DFT results

[r²SCAN] AgBO2 in C2/m (remark: elastically unstable): 11 component of the elastic stiffness tensor in Voigt notation = 93.2 GPa, 12 component of the elastic stiffness tensor in Voigt notation = 18.2 GPa, 13 component of the elastic stiffness tensor in Voigt notation = 83.2 GPa, 22 component of the elastic stiffness tensor in Voigt notation = 281 GPa, 23 component of the elastic stiffness tensor in Voigt notation = 21.9 GPa, 33 component of the elastic stiffness tensor in Voigt notation = 155 GPa
[r²SCAN] BaN4 in P-1: 24 component of the elastic stiffness tensor in Voigt notation = 10.1 GPa, 25 component of the elastic stiffness tensor in Voigt notation = 4.6 GPa, 26 component of the elastic stiffness tensor in Voigt notation = 1.1 GPa, 34 component of the elastic stiffness tensor in Voigt notation = 5.0 GPa, 35 component of the elastic stiffness tensor in Voigt notation = -9.3 GPa, 36 component of the elastic stiffness tensor in Voigt notation = -3.2 GPa
[r²SCAN] MgHf in P4/nmm: 11 component of the elastic stiffness tensor in Voigt notation = 169 GPa, 12 component of the elastic stiffness tensor in Voigt notation = 2.0 GPa, 13 component of the elastic stiffness tensor in Voigt notation = 33.9 GPa, 33 component of the elastic stiffness tensor in Voigt notation = 108 GPa, 44 component of the elastic stiffness tensor in Voigt notation = 57.9 GPa, 66 component of the elastic stiffness tensor in Voigt notation = 10.0 GPa
[r²SCAN] CoNi2 in Immm: 44 component of the elastic stiffness tensor in Voigt notation = 153 GPa, 55 component of the elastic stiffness tensor in Voigt notation = 38.3 GPa, 66 component of the elastic stiffness tensor in Voigt notation = 146 GPa
[r2SCAN+U] K5Ti3F14 in P4/mnc: 11 component of the elastic stiffness tensor in Voigt notation = 63.2 GPa, 12 component of the elastic stiffness tensor in Voigt notation = 2.1 GPa, 13 component of the elastic stiffness tensor in Voigt notation = 24.9 GPa, 33 component of the elastic stiffness tensor in Voigt notation = 59.0 GPa, 44 component of the elastic stiffness tensor in Voigt notation = 16.1 GPa, 66 component of the elastic stiffness tensor in Voigt notation = 14.4 GPa
[r²SCAN] Gd2Ir3Al9 in Cmcm: 11 component of the elastic stiffness tensor in Voigt notation = 276 GPa, 12 component of the elastic stiffness tensor in Voigt notation = 102 GPa, 13 component of the elastic stiffness tensor in Voigt notation = 61.7 GPa, 22 component of the elastic stiffness tensor in Voigt notation = 268 GPa, 23 component of the elastic stiffness tensor in Voigt notation = 76.0 GPa, 33 component of the elastic stiffness tensor in Voigt notation = 234 GPa
[r2SCAN+rVV10] GeAs2 in Pbam: 11 component of the elastic stiffness tensor in Voigt notation = 28.1 GPa, 12 component of the elastic stiffness tensor in Voigt notation = 14.3 GPa, 13 component of the elastic stiffness tensor in Voigt notation = 19.7 GPa, 22 component of the elastic stiffness tensor in Voigt notation = 34.9 GPa, 23 component of the elastic stiffness tensor in Voigt notation = 16.9 GPa, 33 component of the elastic stiffness tensor in Voigt notation = 127 GPa
[r2SCAN+rVV10] In4SeS3 in Pmn2_1 (remark: elastically unstable): 44 component of the elastic stiffness tensor in Voigt notation = -6.6 GPa, 55 component of the elastic stiffness tensor in Voigt notation = 8.3 GPa, 66 component of the elastic stiffness tensor in Voigt notation = -8.8 GPa